Computed values

Compound & System & Method & Remark & O 1s XPS binding energy shift (initial-state approximation) referenced to the mean of all O sites in the defect-free film [eV] & O 1s binding energy shift in the initial-state approximation, relative to the same atom without the defect [eV] \\
\hline
non-crystalline InGaZnO4 formed by cooling at 3 kelvin per picosecond & O atom (bonded to 2 In, 1 Ga and 1 Zn; 3.23 Å from the defect) at an O vacancy (charge +2; the missing O was bonded to 3 In; nearest metals In at 2.3 Å, In at 2.6 Å, In at 2.7 Å, Ga at 2.8 Å and Ga at 3.1 Å) & r2SCAN meta-GGA & not checked against measurements; a learned potential made the glass; without the cell's charged background, about 0.2 eV higher per unit of positive charge; with the core hole its sign may differ & 0.59 & 0.11 \\